DFT results

We ran PET-OMat-S (machine-learned potential) on In5N3As2 [R-3m] (remark: without LO-TO splitting) and found that its highest-frequency Γ mode without LO–TO splitting is 397 cm-1.